Calculated properties

Q: What does r2SCAN meta-GGA give for P substituting for N (site 4 of 4) in YScN2 (Cmmm) (1 in 24)?
A: The substitutional energy is 2.63 eV.

Q: What does rMS-RPBEl give for Au$_{Sn}$ in Ti$_2$Sn (P6$_3$/mmc) (1 in 12) (remark: doubtful: it includes the strain energy of another functional's geometry)?
A: The substitutional energy is 0.21 eV.

Q: What does MS0 give for Ga$_{Pt}$ in pyrochlore bismuth platinate (1 in 8) (remark: doubtful: it includes the strain energy of another functional's geometry)?
A: The substitutional energy is -3.03 eV.

Task: estimate the SevenNet-0 (machine-learned potential) result for O$_{F}$ in cubic perovskite cesium strontium trifluoride (1 in 21).
Answer: substitutional energy 4.18 eV

Task: estimate the r2SCAN meta-GGA result for Zn$_{Ca}$ in LiCa$_3$SbO$_6$ (R$\bar{3}$c) (1 in 12).
Answer: substitutional energy 4.27 eV

Task: estimate the r2SCAN meta-GGA result for W$_{V}$ (next to 4 Al and 8 V) in V$_5$Al$_3$ (C2/m) (1 in 20).
Answer: substitutional energy 0.36 eV

Q: What does optB88-vdW give for Nb$_{W}$ (site 1 of 3) in ordered W$_{0.75}$Mo$_{0.25}$S$_{1.25}$Te$_{0.75}$ (P3m1) (1 in 9) (remark: doubtful: it includes the strain energy of another functional's geometry)?
A: The substitutional energy is -1.23 eV.

Task: estimate the r2SCAN+D3(BJ)-ATM result for Cd$_{Ag}$ (site 3 of 3) in CaAg$_6$Al$_6$ (C2/m) (1 in 12) (remark: doubtful: it includes the strain energy of another functional's geometry).
Answer: substitutional energy 0.51 eV

Task: estimate the OFR2 result for Pt$_{Si}$ in CaF2-type nickel disilicide (1 in 32) (remark: doubtful: it includes the strain energy of another functional's geometry).
Answer: substitutional energy -1.35 eV

Q: What does DFT (PBEsol) give for Ba substituting for Nb in rock-salt NbC (Fm-3m) (1 in 16) (remark: doubtful: two programs disagree under PBEsol)?
A: The substitutional energy is 8.67 eV.

Task: estimate the MACE-MPA-0 (machine-learned potential) result for Hg substituting for Cd (site 1 of 2) in CdZnS2 (Cm) (1 in 8).
Answer: substitutional energy 1.03 eV

Task: estimate the DFT-LDA result for Ta substituting for Pt in PtIn2 (Fm-3m) (1 in 8) (remark: doubtful: it includes the strain energy of another functional's geometry).
Answer: substitutional energy 3.97 eV

Task: estimate the r2SCAN meta-GGA result for Ag$_{In}$ (next to 12 Cu, 3 Hf and 1 In) in HfCu$_8$In$_3$ (Cm) (1 in 9).
Answer: substitutional energy -0.08 eV

Q: What does PET-OMat-S (machine-learned potential) give for Si$_{Ge}$ in orthorhombic magnesium germanium nitride (Pna2$_1$) (1 in 8)?
A: The substitutional energy is -2.31 eV.

Task: estimate the HSE06 hybrid DFT result for Ag substituting for Au (site 2 of 2) in Au3Cu (Pmmn) (1 in 24) (remark: doubtful: it includes the strain energy of another functional's geometry).
Answer: substitutional energy 0.01 eV

Q: What does r2SCAN meta-GGA give for Pb substituting for Al in ScIn2AlN4 (R3m) (1 in 4)?
A: The substitutional energy is 5.96 eV.

Task: estimate the PET-OMat-S (machine-learned potential) result for Zn substituting for Si in GdIr2Si2 (I4/mmm) (1 in 10) (remark: not the ground state).
Answer: substitutional energy 1.36 eV

Task: estimate the SevenNet-0+D3(BJ) (machine-learned potential) result for Pd$_{Mg}$ in Mg$_2$PN$_3$ (Cmc2$_1$) (1 in 12).
Answer: substitutional energy 3.79 eV

Q: What does HSE06 hybrid DFT give for Si$_{C}$ in MAX-phase niobium gallium carbide (1 in 8)?
A: The substitutional energy is 3.46 eV.

Q: What does HSE06 hybrid DFT give for Al$_{Co}$ (next to 6 Co, 3 Cu and 3 Ni) in Co$_4$NiCu (R3) (1 in 16) (remark: doubtful: the cell isn't fully relaxed)?
A: The substitutional energy is -1.19 eV.

Q: What does DFT (PBEsol) give for Si substituting for Al (next to 6 Al and 8 Cu) in CoCu3Al4 (P4/mmm) (1 in 16)?
A: The substitutional energy is 0.85 eV.

Q: What does DFT (PBEsol) give for a substitutional vanadium impurity at the Mn site in MnFeCo$_3$Ni$_3$ (Pmmm) (1 in 4) (remark: doubtful)?
A: The substitutional energy is -0.98 eV.

Task: estimate the optB88-vdW result for Re$_{Si}$ (site 2 of 2) in Pd$_2$Si (dipalladium silicide) (P31m) (1 in 9) (remark: doubtful: it includes the strain energy of another functional's geometry).
Answer: substitutional energy 3.26 eV

Q: What does HSE06 hybrid DFT give for P$_{S}$ in a sheet of NbS$_2$H (1 in 18)?
A: The substitutional energy is 2.52 eV.